Calculated properties

bare ruthenium(0001), reaction HfCp2Me2 → C12H15Hf* + H* (by C-H scission; HfCp2Me2 = bis(cyclopentadienyl)dimethylhafnium) at a full inhibitor layer of (dimethylamino)trimethylsilane (bound by SiMe3(NMe2) → SiC5H14N* + ½ H2; 1.9 per nm²), less one molecule per cell,, 1.57 nm² periodic slab, gas held at 10 Pa | transition-state theory on rev-vdW-DF2//r2SCAN+rVV10 (remark: not checked against measurements; an unconfirmed saddle; no path to this product was searched; the inhibitors move aside, over an unknown barrier; with estimated vibrations) | lg(k_rev/s⁻¹), T = 250 °C 2.2
O-precovered W(110) (θ = 0.5 ML, threefold hollows, 2×1 structure), reaction RuO4 → RuO3* + O*, 1.13 nm² periodic slab, gas held at 10 Pa | transition-state theory on optB88-vdW//r2SCAN+rVV10 (remark: r2SCAN+rVV10 missed its lab check on sticking probabilities; a higher saddle may lie on the way; a lower path may exist; other bonds change too) | lg(k_rev/s⁻¹), T = 250 °C 10.9